Computed values

Q: What does r2SCAN+rVV10 give for a shorted FeCAP made of (001)-oriented Pca21 Hf0.5Zr0.5O2 and (111)-oriented, titanium-terminated TiN electrodes (8 cation planes thick, ordered alloy, rock-salt TiN strained to fit the film, abrupt single-domain model, polarization counted from cubic fluorite, with La in place of all the outermost cations and 1/2 O removed for each outermost cation at its top interface, polarized away from the top interface) (remark: not checked against measurements; the film became distorted at an interface)?
A: The out-of-plane zero-field polarization of the structure at the film center, relative to cubic fluorite is 41.1 μC/cm2, the mid-film electric displacement is 37.4 μC/cm2, the strain normal to the interface at the film's mid-thickness, taking bulk with the same in-plane lattice as zero is 0.4 % and the average out-of-plane polar off-centering of cations relative to anions in the bulk is 0.29 angstrom.